At the r²SCAN level, ZnCdAu2 (space group P4/mmm, tetragonal) shows a crystallographic density Dx of 13.82 g/cm³, a mean nearest-neighbour distance of 2.765 angstrom, a lattice parameter a of 3.146 angstrom, a c lattice constant of 6.941 angstrom and a mean bond length between the Cd site and its 12 nearest neighbours of 3.013 angstrom. At the r²SCAN level, Ga3ZnN4 (space group P-43m, cubic) shows a crystallographic density Dx of 5.978 g/cm³, a mean nearest-neighbour distance of 1.947 angstrom, a lattice parameter a of 4.512 angstrom, an average bond length from Zn to its 4 closest atoms of 1.994 angstrom and an average bond length from Ga to its 4 closest atoms of 1.941 angstrom. At the r²SCAN level, zirconium ditelluride (ZrTe2) (space group C2/m, monoclinic) shows a crystallographic density Dx of 6.000 g/cm³, a mean nearest-neighbour distance of 2.874 angstrom, a lattice parameter a of 21.51 angstrom, a lattice constant b of 4.041 angstrom, a c lattice constant of 6.619 angstrom and a conventional unit-cell parameter β of 90.89 degrees. Experimentally, ZrTe2 (P-3m1) has a density of 6.38 g/cm³. According to r²SCAN, Hf2Lu2O5Se2 (space group I4/mmm, tetragonal) has a crystallographic density Dx of 8.500 g/cm³, a mean nearest-neighbour distance of 2.253 angstrom, a lattice parameter a of 3.906 angstrom, a c lattice constant of 24.20 angstrom and a mean bond length between the Lu site and its 4 nearest neighbours of 2.462 angstrom. At the PBEsol level, Ge2Sn2TeSSe2 (space group Cm, monoclinic) shows a crystallographic density Dx of 5.915 g/cm³, a mean nearest-neighbour distance of 2.644 angstrom, a lattice parameter a of 14.01 angstrom, a lattice constant b of 4.077 angstrom, a c lattice constant of 8.369 angstrom and a conventional unit-cell parameter β of 124.7 degrees. At the r²SCAN level, InAl3Zn2Ti6 (space group I4mm, tetragonal) shows a crystallographic density Dx of 5.237 g/cm³, a mean nearest-neighbour distance of 2.791 angstrom, a lattice parameter a of 4.006 angstrom, a c lattice constant of 24.25 angstrom, an average bond length from Al to its 12 closest atoms of 2.852 angstrom and an average bond length from In to its 12 closest atoms of 2.916 angstrom. At the r²SCAN level, RhPtNi2Ge2 (space group P4mm) shows a crystallographic density Dx of 11.72 g/cm³, a mean nearest-neighbour distance of 2.388 angstrom, a lattice parameter a of 3.583 angstrom, a c lattice constant of 6.188 angstrom and a mean bond length between the Rh site and its 13 nearest neighbours of 2.819 angstrom. According to PBEsol, FeInCaF6 (space group P312, trigonal) has a crystallographic density Dx of 3.497 g/cm³, a mean nearest-neighbour distance of 2.071 angstrom, a lattice parameter a of 5.693 angstrom and a mean bond length between the Fe site and its 6 nearest neighbours of 1.955 angstrom.